First-principles data

MoCo2Al intermetallic in P4/mmm, No. 123, neutral C_i center, 32-atom cell | PBEsol | near-Fermi-level density of states (DOS, window half-width ≈ 0.4 eV) 0.673 states/eV per atom
zirconium ruthenium antimonide (Zr5RuSb3) in P63/mcm, No. 193, neutral V_Ru center, 36-atom cell | r²SCAN | near-Fermi-level density of states (DOS, window half-width ≈ 0.4 eV) 0.668 states/eV per atom
AuIn2 in Fm-3m, Mo substituting for Au, 1 in 8 | r2SCAN+D3(BJ)-ATM | near-Fermi-level density of states (DOS, window half-width ≈ 0.4 eV) 0.373 states/eV per atom
barium aluminum telluride (Ba2AlTe4) in P21/m, No. 11 | AM05 (remark: doubtful) | near-Fermi-level density of states (DOS, window half-width ≈ 0.4 eV) 0.053 states/eV per atom
Sr4MgZn3 intermetallic in Pmm2, No. 25 | HSE06 | near-Fermi-level density of states (DOS, window half-width ≈ 0.4 eV) 0.761 states/eV per atom
PtNi2Si3 in R3m, neutral Si vacancy (site 1 of 3), 24-atom cell | N12 | near-Fermi-level density of states (DOS, window half-width ≈ 0.4 eV) 0.416 states/eV per atom
Ga2AlN2P in P63mc, No. 186, neutral V_N center (next to 1 Al and 3 Ga), 36-atom cell | r²SCAN | near-Fermi-level density of states (DOS, window half-width ≈ 0.4 eV) 0.116 states/eV per atom
lanthanum nickel antimonide (LaNiSb2) in P4/nmm, No. 129 | r²SCAN | near-Fermi-level density of states (DOS, window half-width ≈ 0.4 eV) 0.597 states/eV per atom
Nb2Sn4S6Se5Cl in P3m1, No. 156, far pair | HSE06+D3(BJ) (remark: doubtful: the average over energy may be far from the value at the Fermi level itself, and can even change the other way) | near-Fermi-level density of states (DOS, window half-width ≈ 0.4 eV) 0.053 states/eV per atom
Ca2Rh3Ni in R-3m, Pt substituting for Ni, 1 in 4 | HSEsol | near-Fermi-level density of states (DOS, window half-width ≈ 0.4 eV) 0.536 states/eV per atom
CaYAgAl intermetallic in F-43m, No. 216, neutral V_Y center, 32-atom cell | PBEsol | near-Fermi-level density of states (DOS, window half-width ≈ 0.4 eV) 0.635 states/eV per atom
V2Ru3Ir3 intermetallic in P-6m2, No. 187, Au_Ir center, 1 in 9 | r²SCAN | near-Fermi-level density of states (DOS, window half-width ≈ 0.4 eV) 0.937 states/eV per atom
Zr2Zn3Ga3 intermetallic in Pmmm, No. 47 | OFR2 | near-Fermi-level density of states (DOS, window half-width ≈ 0.4 eV) 0.259 states/eV per atom
Sn2Si5C6Ge in R3m, B substituting for C (site 4 of 6), 1 in 18 | HSEsol | near-Fermi-level density of states (DOS, window half-width ≈ 0.4 eV) 0.042 states/eV per atom
titanium nickel silicide (TiNi5Si) in P4/mmm, No. 123, Fe_Ni center (12-fold site), 1 in 20 | LDA | near-Fermi-level density of states (DOS, window half-width ≈ 0.4 eV) 0.447 states/eV per atom
Hf2PtGa2 in C2/m, Y substituting for Hf (10-fold site), 1 in 12 | SOGGA11 | near-Fermi-level density of states (DOS, window half-width ≈ 0.4 eV) 0.588 states/eV per atom
CoAu2In2 intermetallic in P3m1, No. 156, Ga_Au center (11-fold site), 1 in 12 | HSE06 | near-Fermi-level density of states (DOS, window half-width ≈ 0.4 eV) 0.250 states/eV per atom | maximum atom-resolved spin moment 2.035 Bohr magnetons
Nb2Mo2S7Se in P3m1, No. 156, Cl_S center (site 1 of 7), 1 in 21 | r2SCAN+D3(BJ) | near-Fermi-level density of states (DOS, window half-width ≈ 0.4 eV) 0.332 states/eV per atom
Ti3FeIr2 intermetallic in P4/mmm, No. 123, Mg_Ti center (13-fold site), 8.33% Mg | HSE06 | near-Fermi-level density of states (DOS, window half-width ≈ 0.4 eV) 0.396 states/eV per atom
strontium niobium aluminum oxide (Sr3NbAl2O9) in P-3m1, No. 164 | BLYP | near-Fermi-level density of states (DOS, window half-width ≈ 0.4 eV) 0.364 states/eV per atom
Sb3Se2 in R-3m, neutral Sb vacancy (3-fold site), 35-atom cell | HSE06+D3(BJ) | near-Fermi-level density of states (DOS, window half-width ≈ 0.4 eV) 0.356 states/eV per atom
B2 FeSi, Os_Fe center, 3.12% Os | r2SCAN+SOC (remark: doubtful) | near-Fermi-level density of states (DOS, window half-width ≈ 0.4 eV) 0.392 states/eV per atom
TiWMn4 in F-43m, neutral H interstitial, 24-atom cell | HISS | near-Fermi-level density of states (DOS, window half-width ≈ 0.4 eV) 0.613 states/eV per atom
Zr3Pt3AlGa2 intermetallic in Amm2, No. 38 | mTASK | near-Fermi-level density of states (DOS, window half-width ≈ 0.4 eV) 0.271 states/eV per atom